[r2SCAN+rVV10] cluster of 6 tungsten atoms on a silanized, (101)-oriented α-cristobalite SiO2 substrate with 2.4 trimethylsilyloxy and 2.4 OH groups per square nanometre, lowest heaped or upright form (remark: may include a change of the surface itself; an atom lies within the surface): shortest W-W distance within the cluster = 2.40 Å, shortest distance to a surface H atom = 2.20 Å, net Bader charge on the cluster = 0.47 e, net Hirshfeld spin moment on the cluster = 1.6 μB, adhesion energy against the free cluster frozen in this shape (positive if bound) = 2.92 eV